We ran RPBE on orthorhombic zirconium(IV) sulfide (Pca2₁) (+1.5% uniaxial deformation along [100], cell otherwise fixed) and found that its harmonic mean of the directional hole effective masses is 0.365 m_0.
We ran DFT-PBEsol on low quartz (silicon dioxide) (+0.75% (112̄0) biaxial strain) (remark: doubtful) and found that its harmonic mean of the directional hole effective masses is 3.455 m_0.
We ran DFT (LDA) on tetragonal CdZn₃S₂Te₂ (P4̄m2) (under biaxial strain of +1.6% in the (001) plane, other dimensions fixed) (remark: doubtful) and found that its harmonic mean of the directional hole effective masses is 0.221 m_0.
When orthorhombic Mo₂S₃Te (Imm2) (+1.6% uniaxial deformation along [100], cell otherwise fixed) is calculated with PBE+D3(BJ), the harmonic mean of the directional hole effective masses is 2.025 m_0, the elastic strain energy is 2.697 meV/atom and the σ (uniaxial, tension positive) is 2.977 GPa.
When trigonal Ag₄ClI₃ (P3m1) (ε_[112̄0] = +1%, uniaxial) is calculated with DFT (LDA), the harmonic mean of the directional hole effective masses is 0.542 m_0, the elastic strain energy is 0.186 meV/atom and the σ (uniaxial, tension positive) is 0.219 GPa.
When orthorhombic ZnSn₃O₄ (Pmm2) is calculated with r²SCAN+D3(BJ), the harmonic mean of the directional hole effective masses is 0.543 m_0.
We ran DFT-PBEsol on InAl3O6 (R3) (+0.75% biaxial strain in the (10-10) plane) (remark: doubtful) and found that its harmonic mean of the directional hole effective masses is 2.228 m_0.
When RbLaSn2O6 (P4/mmm) is calculated with r²SCAN+D3(BJ) (remark: doubtful), the harmonic mean of the directional hole effective masses is 1.882 m_0.
When H4PF (P63mc) is calculated with DFT-PBEsol (remark: doubtful), the harmonic mean of the directional hole effective masses is 4.098 m_0.
When monoclinic TiGeN₂O (Cm) (shear strain of +1.5% between the [001] and [010] directions) is calculated with DFT-PBEsol, the harmonic mean of the directional hole effective masses is 1.582 m_0, the elastic strain energy is 0.255 meV/atom and the shear stress τ is 0.388 GPa.
We ran rev-vdW-DF2 on monoclinic B₁₂GeC₂ (Cm) (ε_[001] = -1.2%, uniaxial) (remark: doubtful) and found that its harmonic mean of the directional hole effective masses is 0.728 m_0.
We ran PBE+D3(BJ) on orthorhombic Sb₂GeO₅ (Imm2) (remark: doubtful: the gap is so narrow that the bands may be inverted) and found that its harmonic mean of the directional hole effective masses is 1.278 m_0.
We ran DFT-PBEsol on hexagonal LuGaO₃ (P6₃/mmc) (shear strain of +1.5% between the [0001] and [112̄0] directions) and found that its harmonic mean of the directional hole effective masses is 1.127 m_0.
We ran DFT-PBEsol on triclinic K₂Li₈NbSbO₁₀ (P1) (remark: doubtful) and found that its harmonic mean of the directional hole effective masses is 2.485 m_0.
We ran revTPSS on SrCaSn2O6 (Fm-3m) and found that its harmonic mean of the directional hole effective masses is 0.983 m_0.
When AgVO3 (Fd-3m) is calculated with DFT-r2SCAN, the harmonic mean of the directional hole effective masses is 0.784 m_0.
We ran PBE+D3 on wurtzite gallium(III) phosphide (P6₃mc) and found that its harmonic mean of the directional hole effective masses is 0.243 m_0. Measurements on GaP (F-43m) find a hole mass of 0.6 m_e (single value).
When trigonal YGa₂N₃ (P3m1) is calculated with DFT (LDA), the harmonic mean of the directional hole effective masses is 0.978 m_0.
We ran DFT-PBEsol on orthorhombic Cs₂SiP₂ (Ibam) (ε_[010] = -1.5%, uniaxial) and found that its harmonic mean of the directional hole effective masses is 0.701 m_0, its elastic strain energy is 0.743 meV/atom and its σ (uniaxial, tension positive) is -0.497 GPa.
We ran DFT-PBEsol on orthorhombic Ti₃SiO₈ (Cmmm) and found that its harmonic mean of the directional hole effective masses is 2.260 m_0.
When orthorhombic Sr₂BiTaO₆ (Pmm2) (in the Ca₂BiTaO₆ lattice) is calculated with DFT-PBE (remark: doubtful), the harmonic mean of the directional hole effective masses is 1.054 m_0.
When hexagonal scandium mononitride (P6₃/mmc) (-1.5% (0001) biaxial strain) is calculated with DFT-PBE, the harmonic mean of the directional hole effective masses is 0.334 m_0, the elastic strain energy is 6.879 meV/atom and the half-trace of the in-plane stress tensor (compression negative) is -5.416 GPa.
When rhombohedral GaB₂N₃ (R32) is calculated with rVV10 (remark: doubtful), the harmonic mean of the directional hole effective masses is 0.879 m_0.
When monoclinic SnGe₃Se₃Te (Pm) (shear strain of +3.6% between the [100] and [010] directions) is calculated with DFT (LDA) (remark: doubtful: the gap is so narrow that the bands may be inverted), the harmonic mean of the directional hole effective masses is 0.268 m_0.